At the PBEsol+DMFT level, Ti2PdCu2Zn2 in #166 shows a maximum dynamically screened moment of a d shell in the paramagnetic state of 0.451 μB and a largest unscreened (instantaneous) d-shell local moment of 1.755 μB.
According to HISS, Ca6AuSb2 in P-62m (remark: doubtful: the k-mesh, or the interpolation on it, may be too coarse) has a D(E) averaged from about 0.2 eV below to about 0.2 eV above E_F of 0.138 states/eV per atom.
At the rMS-RPBEl level, a neutral silver vacancy (site 1 of 5) in PdAg15 in #187 (32-atom cell) shows a D(E) averaged from about 0.4 eV below to about 0.4 eV above E_F of 0.305 states/eV per atom.
At the DFT-PBEsol level, Se substituting for P in Pd5CdP in P4/mmm (1 in 4) shows a D(E) averaged from about 0.4 eV below to about 0.4 eV above E_F of 0.376 states/eV per atom.
At the HSE12s+SOC level, the (010) surface of ZnBi2O4 in #12 (3.4 Å film) shows a theoretical band gap E_g of 3.31 eV.
At the r2SCAN+D3(BJ)-ATM level, the (10-10) surface of Y3PtIn3Sn2 in #189 (6.5 Å film) shows a specific surface energy of 0.92 J/m².
At the DFT (LDA) level, an ultrathin sheet of BiSb3S2Te4 in #6 (2 layers) (remark: doubtful) shows an ionization potential (IP) of 4.94 eV.
At the DFT-HSE06 level, iron at the rhodium position in Ca2RhNiGe2 in #115 (1 in 4) shows a D(E) averaged from about 0.4 eV below to about 0.4 eV above E_F of 0.401 states/eV per atom, a spin polarization near E_F of 9.64 %, a total spin moment per cell of 5.784 μB and a largest on-site spin moment of 2.904 μB.
According to DFT-HSE06, carbon at the nitrogen position (next to 1 Hf and 5 Ti) in HfTi5N4 in #2 (1 in 12) has a substitution energy E_sub of 1.42 eV.
At the WC level, CsCl-type MnPd shows a D(E) averaged from about 0.4 eV below to about 0.4 eV above E_F of 0.634 states/eV per atom and a largest on-site spin moment of 4.005 μB. When MnPd (P4/mmm) is measured, the ordered moment is 4.4 μB (for Mn, neutron diffraction).
At the DFT-HSE06 level, the (110) surface of Ta8Ru in #139 (13.8 Å film) (remark: doubtful: it includes the strain energy of another functional's geometry) shows a specific surface energy of 2.80 J/m².
According to DFT-HSE06, BaSrCuSi2O7 in P21 has a theoretical band gap E_g of 3.62 eV.
According to PET-OMat-S+D3(BJ) (machine-learned potential), Ag substituting for Ca in Cs2Ca2PAs in P4mm (1 in 8) has a substitution energy E_sub of 2.36 eV.
According to r2SCAN+rVV10, Zn substituting for In in Sc4InSe6 in P21/m (1 in 4) (remark: doubtful: it includes the strain energy of another functional's geometry) has a substitution energy E_sub of 0.35 eV.
At the DFT-PBEsol level, phosphorus at the tellurium position in MnZn3Te4 in #111 (1 in 16) shows a lattice constant a of 6.019 Å, a c-axis length of 6.087 Å, an average nearest-neighbor distance at the 4-coordinate dopant site of 2.326 Å and an atomic volume change ΔΩ/Ω_0 of -2.606 %.
At the DFT-r2SCAN level, the (010) surface of InGa4AsSb4 in #8 (8.6 Å film) shows a CBM depth below vacuum of 3.88 eV.